Crystal, Symmetry, Case, Functional, Electronic density of states near the Fermi level (within about 0.4 eV) [states/eV per atom]
Pt7Sb (platinum antimonide), Fm-3m, "V_Pt^{0} center (next to 10 Pt and 2 Sb), 32 atoms per supercell", DFT (PBEsol), 0.948